First-principles data

With rev-vdW-DF2, we obtain for AlH(CH3)2* → AlH(CH3)* + CH3* on Br-precovered, Al-terminated Al3Ta(110) (7.2 Br/nm²) (periodic surface cell of 1.4 square nanometres) (remark: the layer has a lower arrangement that the search missed; the surface itself rearranges; counts from the reactant's rearranged layer; the top may be too high, as its layer is in a higher form than the reactant's; may include a further rebuilding of the surface) a length of the breaking Al-C bond in the transition state of 2.37 Å, a modulus of the imaginary harmonic frequency of the transition structure on a rigid slab of 71 1/cm, a net atomic Bader charges summed over the adsorbate in the transition state of 0.15 e and a ΔZPE‡ (forward) of -0.05 eV.
With optB88-vdW on rev-vdW-DF2 geometries, we obtain for an ordered monolayer of the carboxylic acid C12H22O2 (R-COOH → RCOO* + H*, R = undec-10-enyl, H* on a surface anion) on wurtzite ZnO, clean (10-10) surface (molecules packed at 4.47 per nm², 3 to a cell) (remark: this kind of calculation missed its lab check; such changes were mostly too negative) a work function shift relative to the uncoated surface, from the vacuum potential step in the absence of band bending of -0.33 eV.
With TASK, we obtain for a Ga dangling bond with three N back-bonds plus an added F atom near the interface between Si3N4 and the polar faces of GaN (in the GaN, 0.6 Å away from interface 1 with Si3N4, gallium face (0001)) (remark: one site in one model; shallow levels aren't counted; a lower structure may be missing; the passivant also bonds to other atoms; the carrier is trapped on other atoms nearby) a q(EF = E_VBM), GaN of 2 e and a stable defect charge state at EF = EC of GaN of 0.00 e.
Calculations on an I atom (in GeI2; bonded to Ge; one of 2 alike) of the adsorbed product of the step O-H* + O-GeI3* → (O)2GeI2* + HI (earlier: GeI4 binds at O-H and loses I as HI) on amorphous SiO2 with a surface OH density of 4.1 nm⁻² (θ = 0.69 nm⁻²) with PBEsol ΔSCF on r2SCAN+rVV10 geometries (remark: not checked against measurements; one small patch, and a learned potential made the glass; the surface is metastable, as it has a lower form; the product may have lower forms) yield an I 3d5/2 core-electron binding energy shift (ΔCEBE) relative to I bound to Ge in an isolated GeI4 molecule of 0.06 eV.
With HSE06 hybrid DFT, we obtain for N on O's site next to Zn on Al's site in α-Al2O3 (space group R-3c) (charge -1, spin 1/2, about C1 symmetry, nucleus: Al with 5 O at 1.89 to 1.95 Å and 1 N at 1.94 Å, 1.94 Å from the atom with the most spin) (remark: the isotropic part lacks core polarization) a principal ²⁷Al hyperfine coupling of smallest magnitude of -15.2 MHz, an intermediate-magnitude principal component of A(²⁷Al) of -18.7 MHz and a principal ²⁷Al hyperfine coupling of largest magnitude of -18.8 MHz.
With r2SCAN on r2SCAN+rVV10 geometries, we obtain for a Cl atom (in Cl3Ti; bonded to Ti; Cl-Ti 2.27 Å) of the adsorbed product of the step TiCl4 → TiCl3* + Cl* on bare MgO(100) (coverage 0.71 per nm²) (remark: the product may have lower forms) an initial-state Bader charge of Cl (no core hole) of -0.61 e, a final-state partial charge on Cl from Bader analysis, including the charge of the core hole of 0.05 e and a gain in QTAIM electron population of the adsorbate due to the core hole (exaggerates the charge transfer) of 0.23.
With r2SCAN-D4/SMD//B3LYP-D4, we obtain for the Al-O bond cleavage of cluster Al(OH)2(H2O)-OAl(OH)2(H2O) (modelling Al2O3) by aqueous oxalic acid (plus 3 explicit H2O, etchant conc. 1 M, route beginning with attachment of the incoming group to the metal) (remark: this method missed its lab check; includes the metal's uptake of water; the metal may hold too few waters; forms with a further bridge, which can be much lower, were left out) a ΔG of the product complex vs. separated reactants (25 °C) of -98.3 kJ mol⁻¹.
Calculations on the conversion of H3PO4 and Cd(OH)(SH)(H2O)2 to P(O)(OH)2(OCd(OH)(H2O)2) and H2S in aqueous medium (un-ionized molecules at 1 M in pure water, without explicit solvation) with LC-ωPBE-D3(BJ)/SMD//B3LYP-D4 (remark: checked against only a few measurements) yield a G(products) − G(reactants) at 25 °C of -16.0 kJ mol⁻¹.
With RPBE//rev-vdW-DF2, we obtain for the cleavage of SiHCl3* into SiHCl2* and Cl* on the (111) face of Ni/Si-terminated NiSi predosed with 1.3 iPr-amd per square nanometre (1.54 nm² cell, iPr-amd: N,N'-diisopropylacetamidinate) (remark: not checked against measurements) a ΔEr (each adsorbed species calculated separately) of -0.75 eV.
Calculations on an In atom (neighbours O at 2.06, 2.07, 2.11, 2.16 and 2.33 Å; nearest metal In at 3.02 Å; 4.61 Å from the defect) at an O vacancy holding one H (charge 0; as H on metal; the missing O was bonded to 1 In, 1 Ga and 1 Zn; nearest metals Zn at 1.7 Å, Ga at 1.8 Å, In at 2.3 Å, Zn at 3.4 Å and Zn at 3.5 Å) in amorphous InGaZnO_x (In/Ga/Zn molar ratio 5/1/6) with r2SCAN meta-GGA (remark: not checked against measurements; a learned potential made the glass; it may ionize in a larger cell; this method's Ga and In couplings were 30 to 70% too small in two measured radicals; the isotropic part lacks core polarization; this form is never the stable one in HSE06) yield an isotropic part of the ¹¹⁵In hyperfine tensor of 62.2 MHz, a smallest-magnitude eigenvalue of the In-115 hyperfine matrix of 61.5 MHz, a ¹¹⁵In hyperfine interaction along the principal axis of second-strongest coupling of 61.9 MHz and an A_max(¹¹⁵In) (hyperfine principal value of largest magnitude) of 63.2 MHz.
With ωB97X-D3(BJ), we obtain for the gas-phase ligand exchange NbHCl4 + BH3 → NbH2Cl3 + BH2Cl a Nb–H internuclear separation for the new bond in the first-listed product of 1.72 Å, a BO_Mayer(Nb–H) of the new bond in product 1 of 0.94 and a first product's Hirshfeld charge on niobium of 0.67 e.
Calculations on the reaction Zr(OCH3)4* → Zr vacancy + Zr(OCH3)4(g) at a top Zr atom (originally bonded to 6 F; already out on the surface, 6.4 Å from its lattice site) on fluorinated monoclinic ZrO2(-111), with 18.0 F per nm² (in a rebuilt form of the surface, 1.33 nm² cell) with r2SCAN+rVV10 (remark: not checked against measurements; includes a rearrangement of the surface; the surface has many rebuilt forms, and lower ones may exist; the surface is metastable, as it has a lower form) yield an etch product desorption energy of 3.86 eV.
With PBEsol ΔSCF on r2SCAN geometries, we obtain for S on C's site next to a vacancy of Si in 4H-SiC (space group P63mc) (4H polytype, charge -2, on the Si site with 4 C at 1.88 to 1.89 Å and the C site with 4 Si at 1.88 to 1.90 Å, atom: S with 3 Si at 2.17 to 2.19 Å, part of the defect) (remark: such values missed their lab check, which had only other elements) a S 2p core-level shift with respect to S_C in the +2 charge state of -2.44 eV.
With ωB97M-V/SMD//B3LYP-D4, we obtain for the aqueous oxidation of the Si-Si bond of SiHF2-SiH3 (a silicon cluster model) by peracetic acid with HF (3 more explicit waters, c(etchant) = 1 mol/L, etchant preassembled, oxidation in multiple steps) (remark: this method missed its lab check) a Gibbs energy change ΔG for forming the prereaction complex from the separated reactants at 25 °C of 18.6 kJ mol⁻¹, a G_rel of the 1st TS (Si–O formation with 3-fold H transfer, 25 °C, separated reactants as reference) of 35.5 kJ mol⁻¹, a ΔG of the adduct intermediate with respect to the separate reactants at 25 °C of 34.0 kJ mol⁻¹, a Gibbs free energy of TS2 (Si–O formation, Si–Si and O–O cleavage, H transfer) relative to the separated reactants at 25 °C of 55.5 kJ mol⁻¹ and a ΔG of the product complex vs. separated reactants (25 °C) of -548.4 kJ mol⁻¹.
With r2SCAN meta-GGA, we obtain for MgZnO2 (Pmc2₁) containing 6.6×10²⁰ cm⁻³ Ce dopants on Zn sites (Ce occupancy of 3.12% of the Zn sites) (non-SOC calculation, ordered alloy host at its undoped r2SCAN lattice constants, periodic neutral impurity array) (remark: not checked against measurements; its carriers are neither clearly free nor bound) a supercell magnetic moment per dopant atom of 1.01 μ_B, a magnetic moment of the cerium atom of 0.88 μ_B and a spin moment on the atoms adjacent to Ce of -0.04 μ_B.
With r2SCAN with semicore states, we obtain for an O atom (bonded to 4 In at 2.06 to 2.32 Å) in amorphous InGaZnO_x (In/Ga/Zn molar ratio 4/1/1) (quenched structure 5, no defects) (remark: such values missed their lab check; a learned potential made the glass; the sign means little, as η is near 1) a nuclear quadrupole coupling constant C_Q of ¹⁷O of 2.07 MHz.
Calculations on gaseous Pt(C2Me2)(CO)2 (name: (2-butyne)dicarbonylplatinum) with ωB97M-V without VV10//ωB97X-D3(BJ) yield a permanent dipole moment (PDM) of 1.64 D.
Calculations on H_i in a-In-W-O (In:W = 14:1) (averaged across sites, EF at the CBM, relative to half the H2 energy) with HISS (remark: a learned potential made the glass; not checked against measurements; single trapped electrons weren't searched, and may be lower in hybrids) yield a formation energy in charge state +1 of -0.72 eV and an energy of formation at charge -1, taking only the hydride form for charge -1 of 0.89 eV.
Calculations on the Al-H pair (Al(Si)–H(i)) in zircon (O4SiZr) (charge -1, spin 1/2, about C1 symmetry, nucleus: Si with 4 O at 1.62 to 1.63 Å, 2.98 Å from the atom with the most spin) with DD-PBE0 on HSE06 geometries (remark: this charge is never the stable one; the isotropic part lacks core polarization) yield an isotropic part of the ²⁹Si hyperfine tensor of -1.15 MHz and an anisotropic ²⁹Si hyperfine constant b (A∥ = a + 2b) of -0.43 MHz.
With ωB97M-V/C-PCM//B3LYP-D4, we obtain for Si-O cleavage by aqueous HF/HCl in a Si(OSiH3)2(OH)-OH cluster representing SiO2 (reactants plus 3 explicit H2O, preformed etchant complex conc. 1 M, associative mechanism) (remark: this method missed its lab check) a Gibbs energy change ΔG for forming the prereaction complex from the separated reactants at 25 °C of 20.3 kJ mol⁻¹, a G_rel of the 1st TS (Si–F formation with 3-fold H transfer, 25 °C, separated reactants as reference) of 61.1 kJ mol⁻¹, a ΔG of the adduct intermediate with respect to the separate reactants at 25 °C of 17.6 kJ mol⁻¹, a free energy of the second transition state (Si–O bond breaking) relative to the isolated reactants at 25 °C of 24.7 kJ mol⁻¹ and a ΔG of the product complex vs. separated reactants (25 °C) of -0.1 kJ mol⁻¹.
Calculations on a free-standing (100) nanofilm (thickness 1.12 nm) of PdSi (space group Pnma) (slab of 16 atomic planes cleaved to leave Si 0.97 Å above the underlying Pd plane on each face, conduction along [001] at 300 K) with RPBE on rescaled r2SCAN geometries (remark: not checked against measurements) yield a ballistic Landauer conductance per unit width at μ − EF = -0.2 eV of 3.44 G₀/nm, a ballistic Landauer conductance per unit width at μ − EF = -0.1 eV of 4.37 G₀/nm, a ballistic Landauer conductance per unit width at μ − EF = +0.1 eV of 6.20 G₀/nm and a ballistic Landauer conductance per unit width at μ − EF = +0.2 eV of 6.11 G₀/nm.
Calculations on the gas-phase formation of SiH2ISiCl3 and HI from SiH2I2 and SiHCl3 by silylation with transition-state theory with Eckart tunneling on r2SCAN-D4//ωB97X-D3(BJ) (remark: not checked against measurements) yield a log10 rate constant (cm3 molecule-1 s-1, 100 °C, high-P limit) of -44.0, a log10 rate constant (cm3 molecule-1 s-1, 200 °C, high-P limit) of -37.8, a log10 rate constant (cm3 molecule-1 s-1, 300 °C, high-P limit) of -33.8 and a log10 rate constant (cm3 molecule-1 s-1, 400 °C, high-P limit) of -30.9.
With HSE06 (relaxed in HSE06), we obtain for one Cl atom replacing one O atom in amorphous In-Ga-Zn oxide (In:Ga:Zn atomic ratio 3:2:1) (original local environment of the O site: 1 Ga at 1.88 Å, 1 Zn at 1.98 Å, 2 In at 2.36 and 2.58 Å) (remark: a learned potential made the glass; not checked against measurements; one site in one model) a Fermi level, counted upwards from the conduction band minimum, at which the ion takes two electrons and parts into a neutral O vacancy and a distant ion (charge +1) of 1.00 eV.
Calculations on interstitial O near the interface of SiO2 on 4H-SiC(1-100) (0.1 Å into the amorphous SiO2 from interface 2, bonded to 3 Si at charge +2, bonded to 2 Si at charge -2) with r2SCAN meta-GGA (remark: one site in one model; shallow levels aren't counted; includes a wider rearrangement of the stack; its rebonding leaves an atom further out short of a bond; the defect moves or rebonds away from this site; its depth differs with its charge) yield an equilibrium defect charge at EF − EV = 0, referenced to the 4H-SiC valence band of 2 e and a stable charge state at the CBM of 4H-SiC of -2 e.
With HSE06 hybrid DFT, we obtain for a Si self-interstitial in diamond cubic Si (total magnetic moment 0 μB for q = +2 and 1 μB for q = +1) (remark: one charge is never the lowest (negative U); such barriers missed their lab check, and real ones can be far lower) a classical hole-capture energy barrier from the crossing of the configuration-coordinate curves, initial charge +1 of 0.09 eV.
Calculations on substitutional C on one Se site with an adjacent Se vacancy on the opposite side of free-standing monolayer 2H-MoSe2 with dielectric-dependent range-separated hybrid r2SCAN (remark: such values missed their lab check) yield a (0/+) defect level above the top of the valence band of 0.16 eV, a (0/+) defect level below the bottom of the conduction band of 2.28 eV, a (+1/0) transition level referenced to vacuum of -5.83 eV, a (−/0) defect level above the top of the valence band of 1.75 eV, a (−/0) defect level below the bottom of the conduction band of 0.69 eV and a (0/-1) transition level referenced to vacuum of -4.24 eV.
With r2SCAN+rVV10//rev-vdW-DF2, we obtain for atomic Cl adsorbed on Si-terminated tetragonal MoSi2(112) precovered with 6.5 Br per nm² (1.24 nm² cell) (remark: the same calculation in rev-vdW-DF2 missed its lab check on clean surfaces; the surface itself rearranges; the layer has a lower arrangement that the search missed) a chemisorption or physisorption energy (negative if bound) of -3.26 eV and a shift in adsorption energy vs. the clean surface (positive if weaker) of 0.62 eV.
Calculations on a Ga atom (bonded to 4 O; 3.76 Å from the defect) at interstitial H (charge -1; as H on metal; nearest metals Ga at 1.7 Å, Ga at 1.8 Å, Zn at 2.7 Å, Zn at 3.0 Å and Ga at 3.1 Å) in amorphous Ga-Zn oxide (Ga:Zn = 2:1) with r2SCAN meta-GGA (remark: not checked against measurements; a learned potential made the glass; usually not the lowest form at this charge; without the cell's charged background, about 0.2 eV higher per unit of positive charge; with the core hole its sign may differ) yield an initial-state Ga 1s binding energy relative to the average for gallium in the defect-free film of 0.12 eV and an initial-state gallium 1s core-electron binding energy minus that of the same atom without the defect of -0.19 eV.
Calculations on an ordered monolayer of the thiol C6H6S (R-SH → RS* + H*, R = phenyl, H* on a surface anion) on clean monoclinic ZrO2(001) (molecules packed at 2.48 per nm², 2 to a cell) with rev-vdW-DF2 (remark: this kind of calculation missed its lab check; such changes were mostly too negative; the surface may rebuild to a lower form) yield a work function shift relative to the uncoated surface, from the vacuum potential step in the absence of band bending of -0.75 eV.
With LAK on r2SCAN geometries, we obtain for an O atom (bonded to 2 In and 2 Zn at 2.01 to 2.09 Å) in amorphous indium zinc oxide with an atomic In:Zn ratio of 5:1 (quenched structure 3, no defects) (remark: such values missed their lab check; a learned potential made the glass) a nuclear quadrupole coupling constant C_Q of ¹⁷O of 2.92 MHz.
With r2SCAN ΔSCF on r2SCAN+rVV10 geometries, we obtain for an O atom (bonded to C and Ti; one of 2 alike) of intact adsorbed Ti(OiPr)4 on hydroxylated m-HfO2(-111) with terminal and bridging OH coverages of 2.3 and 2.3 nm⁻² (θ = 0.57 nm⁻²) (remark: its lab check passed, but had no case like this) an O 1s BE (vs. E_vac of the adsorbate-free surface, one-point calibration to experiment) of 536.01 eV, an EB(O 1s) − EB(substrate O 1s) of 0.80 eV, an O 1s core-level shift excluding final-state screening, relative to the same line of the substrate of 0.35 eV and an O 1s final-state shift vs. the substrate line of 0.45 eV.
With optB86b-vdW on r2SCAN geometries, we obtain for Ir on Ti's site in TiSi2 (space group Cmcm) (remark: not checked against measurements) a defect formation energy of dissolved Ir, chemical potentials fixed by bulk Ir and bulk Ti of 2.41 eV.